First-principles data

| formula | case | functional | remark | result |
|---|---|---|---|---|
| non-crystalline In–Ga–Zn oxide with [In]:[Ga]:[Zn] = 1:1:4 | O atom (bonded to 4 Zn at 1.92 to 2.03 Å), undefected host, quenched structure no. 1 | r2SCAN with semicore states | such values missed their lab check; a learned potential made the glass | NQCC C_Q for ¹⁷O -2.14 MHz |
| amorphous In-Ga-Zn oxide (In:Ga:Zn = 2:2:1) | O atom (bonded to 3 In and 1 Ga; 3.91 Å from the defect) at interstitial H (charge +1; as a hydroxyl; nearest metals In at 2.3 Å, Ga at 2.6 Å, In at 2.6 Å, In at 2.7 Å and Ga at 2.9 Å) | LAK on r2SCAN geometries | such values missed their lab check; a learned potential made the glass | NQCC C_Q for ¹⁷O -1.39 MHz |
| amorphous In-Ga-O with In:Ga = 3:1 | O atom (bonded to 4 In; 3.49 Å from the defect) at an O vacancy (charge 0; the missing O was bonded to 4 In; nearest metals In at 1.8 Å, In at 2.2 Å, In at 2.3 Å, In at 2.4 Å and Ga at 3.6 Å) | r2SCAN meta-GGA | such values missed their lab check; a learned potential made the glass; the sign means little, as η is near 1 | NQCC C_Q for ¹⁷O 2.55 MHz; quadrupole asymmetry parameter η 0.90 |
| InGaZnO4 in a low-density amorphous state at 5.24 g/cm³ | O atom (bonded to 1 In, 1 Ga and 2 Zn; 3.59 Å from the defect) at interstitial H (charge +1; as a hydroxyl; nearest metals Ga at 2.4 Å, Zn at 2.7 Å, Zn at 2.9 Å, Zn at 2.9 Å and Ga at 3.1 Å) | LAK on r2SCAN geometries | such values missed their lab check; a learned potential made the glass; the sign means little, as η is near 1 | NQCC C_Q for ¹⁷O 3.31 MHz |
| non-crystalline In–Ga–Zn oxide with [In]:[Ga]:[Zn] = 3:1:1 | O atom (bonded to 2 In and 2 Zn; 2.76 Å from the defect) at interstitial H (charge -1; as a hydroxyl; nearest metals In at 2.5 Å, Zn at 2.7 Å, In at 2.7 Å, In at 2.8 Å and Zn at 3.1 Å) | LAK on r2SCAN geometries | such values missed their lab check; a learned potential made the glass; it may ionize in a larger cell; metals trap two of the electrons, and in HSE06 such forms are almost never as stable as charge +1 | NQCC C_Q for ¹⁷O 1.80 MHz |
| Ga2O3 (amorphous) | O atom (bonded to 3 Ga; 3.45 Å from the defect) at interstitial H (charge -1; as H on metal; nearest metals Ga at 1.5 Å, Ga at 3.0 Å, Ga at 3.1 Å, Ga at 3.1 Å and Ga at 3.2 Å) | r2SCAN meta-GGA | such values missed their lab check; a learned potential made the glass; usually not the lowest form at this charge | NQCC C_Q for ¹⁷O 6.43 MHz; quadrupole asymmetry parameter η 0.39 |
| non-crystalline In–Ga–Zn oxide with [In]:[Ga]:[Zn] = 2:1:2 | O atom (bonded to 1 In, 1 Ga and 2 Zn; 3.69 Å from the defect) at interstitial H (charge +1; as a hydroxyl; nearest metals In at 2.5 Å, In at 2.7 Å, In at 2.8 Å, Zn at 2.8 Å and In at 2.9 Å) | r2SCAN meta-GGA | such values missed their lab check; a learned potential made the glass; includes a lasting rearrangement of the glass | NQCC C_Q for ¹⁷O -3.81 MHz; quadrupole asymmetry parameter η 0.48 |
| amorphous In-Ga-Zn oxide (In:Ga:Zn = 2:1:1) | O atom (bonded to 2 In and 2 Ga; 3.01 Å from the defect) at an O vacancy (charge 0; the missing O was bonded to 2 In and 2 Zn; nearest metals In at 1.3 Å, In at 1.8 Å, Zn at 2.3 Å, Zn at 2.7 Å and Ga at 3.5 Å) | r2SCAN meta-GGA | such values missed their lab check; a learned potential made the glass; includes a lasting rearrangement of the glass; the sign means little, as η is near 1 | NQCC C_Q for ¹⁷O 2.38 MHz; quadrupole asymmetry parameter η 0.99 |
| non-crystalline In–Ga–Zn oxide with [In]:[Ga]:[Zn] = 4:1:1 | O atom (bonded to 2 In and 1 Ga; to 2 In and 2 Ga without the defect; 3.30 Å from the defect) at an O vacancy holding one H (charge +1; as H on metal; the missing O was bonded to 2 In and 1 Ga; nearest metals In at 2.0 Å, In at 2.2 Å, Ga at 2.9 Å, In at 3.3 Å and In at 3.9 Å) | r2SCAN meta-GGA | such values missed their lab check; a learned potential made the glass; includes a lasting rearrangement of the glass | NQCC C_Q for ¹⁷O 4.87 MHz; quadrupole asymmetry parameter η 0.21 |
| non-crystalline In–Ga–Zn oxide with [In]:[Ga]:[Zn] = 1:2:1 | O atom (bonded to 1 In and 2 Ga at 1.86 to 2.06 Å), undefected host, quenched structure no. 4 | r2SCAN meta-GGA | such values missed their lab check; a learned potential made the glass | NQCC C_Q for ¹⁷O 4.37 MHz; quadrupole asymmetry parameter η 0.23 |
| amorphous In-Zn-O with In:Zn = 1:3 | O atom (bonded to 1 In and 3 Zn; 3.09 Å from the defect) at interstitial H (charge -1; as H on metal; nearest metals Zn at 1.6 Å, Zn at 1.9 Å, In at 2.9 Å, Zn at 3.0 Å and Zn at 3.0 Å) | r2SCAN meta-GGA | such values missed their lab check; a learned potential made the glass; usually not the lowest form at this charge | NQCC C_Q for ¹⁷O 3.35 MHz; quadrupole asymmetry parameter η 0.76 |
| non-crystalline In–Ga–Zn oxide with [In]:[Ga]:[Zn] = 1:1:2 | O atom (bonded to 1 Ga and 3 Zn at 1.82 to 2.22 Å), undefected host, quenched structure no. 4 | LAK on r2SCAN geometries | such values missed their lab check; a learned potential made the glass | NQCC C_Q for ¹⁷O -2.45 MHz |